Computed values

According to r²SCAN, Ag5SeO6 in C2/m has a density of states at the Fermi energy of 0.26 per eV per atom.
According to r²SCAN, dysprosium magnesium germanide (Dy2MgGe2) in P4/mbm has a density of states at the Fermi energy of 0.26 per eV per atom.
At the r²SCAN level, zirconium aluminum silicide (Zr4Al11Si) in Pmmm shows a density of states at the Fermi energy of 0.29 per eV per atom.
At the r²SCAN level, Ti4Mn3Ga intermetallic in Pmmm shows a density of states at the Fermi energy of 0.78 per eV per atom.
At the r2SCAN+rVV10 level, PaPuSe4 in P4/mmm shows a density of states at the Fermi energy of 0.11 per eV per atom.
According to r²SCAN, ScVMn4 intermetallic in R3m has a density of states at the Fermi energy of 0.69 per eV per atom.
According to r²SCAN, manganese chromium selenide (Mn2CrSe4) in P1 has a density of states at the Fermi energy of 0.10 per eV per atom.
According to r2SCAN+rVV10, RhSbTe4 in P2/m has a density of states at the Fermi energy of 0.42 per eV per atom.
At the r²SCAN level, Nb2IrPd2 intermetallic in Immm shows a density of states at the Fermi energy of 0.81 per eV per atom.
At the r²SCAN level, YPt2Zn intermetallic in Pnma shows a density of states at the Fermi energy of 0.46 per eV per atom.
According to r²SCAN, palladium zinc phosphide (Pd8ZnP2) in C2/m has a density of states at the Fermi energy of 0.32 per eV per atom.
According to r²SCAN, La2Co2Cl in P-6m2 has a density of states at the Fermi energy of 0.60 per eV per atom.
According to r²SCAN, MgZr4Co2In4 intermetallic in P2/m has a density of states at the Fermi energy of 0.52 per eV per atom.
At the r²SCAN level, Ni4Zn5 intermetallic in I4/mmm shows a density of states at the Fermi energy of 0.52 per eV per atom.
At the r²SCAN level, MgRhPdCu intermetallic in F-43m shows a density of states at the Fermi energy of 0.80 per eV per atom.
According to r²SCAN, La3Mg2Pt3In intermetallic in Amm2 has a density of states at the Fermi energy of 0.67 per eV per atom.
At the r²SCAN level, magnesium palladium telluride (MgPd8Te2) in P-1 shows a density of states at the Fermi energy of 0.39 per eV per atom.
According to r²SCAN, Pa2CmO6 in P-3m1 has a density of states at the Fermi energy of 0.32 per eV per atom.
At the r²SCAN level, barium copper phosphide (BaCu10P4) in C2/m shows a density of states at the Fermi energy of 0.23 per eV per atom.
According to r²SCAN, Sr3Zn2In2Ge4 in P-3m1 has a density of states at the Fermi energy of 0.052 per eV per atom.
According to r²SCAN, C15 PuNi2 has a density of states at the Fermi energy of 0.51 per eV per atom.
According to r²SCAN, L12 YbTl3 has a density of states at the Fermi energy of 0.65 per eV per atom.
At the r²SCAN level, Ag5Au2In intermetallic in Pbam shows a density of states at the Fermi energy of 0.25 per eV per atom.
At the r²SCAN level, InTi5Se2S6 in C2/m shows a density of states at the Fermi energy of 0.37 per eV per atom.
According to r²SCAN, Ag4Cl3F2 in C2/c has a density of states at the Fermi energy of 0.25 per eV per atom.
At the r²SCAN level, Ca3Ni2Si3 in Cmcm shows a density of states at the Fermi energy of 0.58 per eV per atom.
According to r²SCAN, Sc6CuGa5 intermetallic in Cmmm has a density of states at the Fermi energy of 0.53 per eV per atom.
At the r²SCAN level, Ca2Ni3RhSi4 in P-4m2 shows a density of states at the Fermi energy of 0.38 per eV per atom.
According to r²SCAN, Mo3AlB4 in Pmmm has a density of states at the Fermi energy of 0.33 per eV per atom.
At the r²SCAN level, Y3ScZn4 intermetallic in R-3m shows a density of states at the Fermi energy of 0.89 per eV per atom.
At the r²SCAN level, zirconium sulfide (Zr7S12) in P-1 shows a density of states at the Fermi energy of 0.34 per eV per atom.
At the r²SCAN level, Ag5Zn2Ga5 intermetallic in C2/m shows a density of states at the Fermi energy of 0.27 per eV per atom.